DFT results

| Formula | Symmetry | System | Functional | Remark | Result |
|---|---|---|---|---|---|
| Sc3RuAl3Sn2 | P-62m | (10-10) surface, 12.0 Å film | DFT (r2SCAN) | - | near-Fermi-level density of states (DOS, window half-width ≈ 0.2 eV) 0.403 states/eV per atom |
| ZrTi3N2 | No. 38 | - | AM05 | - | near-Fermi-level density of states (DOS, window half-width ≈ 0.4 eV) 0.546 states/eV per atom |
| Te(001) | No. 221 | film 16.2 angstroms in thickness | DFT (r2SCAN) | - | surface energy 0.20 J m-2 |
| Nb5CrMn4 | No. 123 | - | r²SCAN+rVV10 | - | near-Fermi-level density of states (DOS, window half-width ≈ 0.2 eV) 0.418 states/eV per atom; spin polarization near the Fermi level -31.52 %; highest spin moment of any atom 1.025 μ_B |
| La2NiGa6(111) | No. 225 | film 10.2 angstroms in thickness | DFT-PBEsol | - | calculated band-gap energy 0.00 eV |
| IrCoPtAl(110) | No. 99 | film 7.8 angstroms in thickness | DFT-PBEsol | - | surface energy 2.34 J m-2 |
| LiScSi2O6 clinopyroxene(001) | No. 15 | film 10.1 angstroms in thickness | DFT-PBEsol | - | surface energy 1.29 J m-2 |
| Ta3As | P1 | neutral As vacancy, 32-atom cell, As-rich | PET-OMAD-S (machine-learned potential) | - | formation energy 3.26 eV |
| Sc2AsPO8 | No. 38 | - | revTPSS | doubtful: it includes the strain energy of another functional's geometry | E_form -2.52 eV per atom |
| Ir4Ni | R-3m | Ag substituting for Ni, 1 in 7 | MS-B86bl | doubtful: it includes the strain energy of another functional's geometry | substitutional energy 1.10 eV |
| Zr4GaSnC2(11-20) | No. 187 | film 5.0 angstroms in thickness | DFT (LDA) | - | WF 3.68 eV |
| ScAl2B3N6 | No. 8 | neutral B self-interstitial (B_i), 36 atoms per supercell, pure elements as reference | PET-OMat-S (machine-learned potential) | doubtful: the cells may differ in a second way, such as a distortion that only some of them made, so their differences needn't come from the stated change | formation energy 0.09 eV |
| Pt5InGe | No. 123 | neutral In vacancy (VIn), supercell of 28 atoms | hybrid DFT (HSE06) | - | near-Fermi-level density of states (DOS, window half-width ≈ 0.4 eV) 0.473 states/eV per atom |
| PtCu4 | - | (001) film, about 7 Å thick, with Co for the outermost Cu | DFT (r2SCAN) | - | near-Fermi-level density of states (DOS, window half-width ≈ 0.2 eV) 0.639 states/eV per atom; spin polarization near the Fermi level -50.37 %; highest spin moment of any atom 2.108 μ_B |
| PdNi2Ge2 | No. 1 | In atom occupying a Pd lattice site (InPd) (12-fold site), sublattice concentration 1/6 | DFT (r2SCAN) | - | substitutional energy 1.57 eV |
| Pd2NiAu | No. 166 | - | DFT-PBEsol | - | near-Fermi-level density of states (DOS, window half-width ≈ 0.2 eV) 1.232 states/eV per atom; average Fermi velocity 2.790 10⁵ m/s; spin polarization near the Fermi level -68.73 %; Voigt–Reuss–Hill shear modulus 59.23 GPa; VRH Young's modulus 161.4 GPa; elastic stiffness constant C11 288.8 GPa |